1. Fe5Ga (P4/mmm), on the lattice of Fe5Si: AM05 theoretical E_g 0.00 eV